Crystal  Symmetry  System  measured  Method  Result
PbNiPdF6  P21  -  -  r2SCAN+U  calculated E_gap 2.01 eV
monoclinic copper dibromide (CuBr2)  P2_1/c, No. 14  -  CuBr2 (monoclinic, C2/m): density = 4.77 g/cm³ (298 K)  r2SCAN+D4  mass per unit volume 5.06 g cm⁻³; energy relative to the most stable decomposition products 33 meV atom⁻¹
orthorhombic iron(IV) fluoride (FeF4)  Fdd2, No. 43  element: Li  -  the filling of voids (a learned potential's choice of filling)  number of Li atoms inserted per formula unit 1
tetragonal Li2Mn3Te4  I-42m, No. 121  -  -  r2SCAN+rVV10  enthalpy of formation -0.68 eV per atom